Formula	Symmetry	System	Functional	Remark	net magnetic moment μ [μ_B/atom]
tetragonal BrFeO3Sr2	P4/nmm	2D sheet, 2-layer stack	HSE06+D3(BJ)	-	0.7
rhombohedral Se6VZr2	R-3	-	r²SCAN+D3(BJ)+SOC	-	0.1
tetragonal Br4CoCu2(101) slab	I-42m	4.9-Å-thick slab	r²SCAN+rVV10	-	0.4
hexagonal GeMn3(10-11) slab	P6_3/mmc	6.0-Å-thick slab	HISS	-	2.9
hexagonal C2MnY(11-20) slab	P6_3/mmc	8.4-Å-thick slab	HISS	-	0.8
Fe3Pt4Ni2	C2/m	(001) surface, 7.6 Å film	HSE12s	-	1.6
tetragonal Ba2N2Ni(001) slab	I4/mmm	12.6-Å-thick slab	DFT-HSE06	-	0.4
orthorhombic CoGa5Ir6(001) slab	Immm	6.4-Å-thick slab	DFT (LDA)	-	0.1
tetragonal AsSU(100) slab	I4/mmm	5.7-Å-thick slab	DFT-HSE06	-	0.7
Co3Ti	-	slab cut parallel to the (0001) plane, thickness ~8 Å, Mn replacing the outermost Ti atoms	DFT (LDA)	-	0.9
hexagonal Co5W	P-62m	-	DFT-r2SCAN	-	1.1
Fe9Al2Ga	P-3m1	-	DFT-PBEsol	-	1.7
rhombohedral Ni3Pd(10-10) slab	R-3m	4.4-Å-thick slab	DFT-HSE06	-	0.8
GdYSc2O6	Pmn21	-	optB88-vdW+U	-	0.7
Sc5Cu4Al	-	(101) film, about 13 Å thick ({510} on the underlying cubic axes), with Pd for the outermost Cu	DFT-r2SCAN	-	0.1
EuNiSi2	Cmcm	(001) surface, 4.0 Å film	vdW-DF2	not the ground state	1.8